Formula & Symmetry & Functional & Band gap by HSE06 [eV] \\
\hline
tetragonal Fe$_{2}$CuLiTe$_{4}$ & I-42m & hybrid DFT (HSE06) & 1.19 \\